Computed values

formula; system; theory; remark; energetically most favorable coverage on a per-molecule basis (out of 2.6, 3.04 and 3.64) [molecules/nm²]
clean Cu(111) single-crystal surface; ordered monolayer of the amine C10H6F17N (R-NH2 → RNH2*, R = 1H,1H,2H,2H-perfluorodecyl); BEEF-vdW on rev-vdW-DF2 geometries; this kind of calculation missed its lab check; 3.04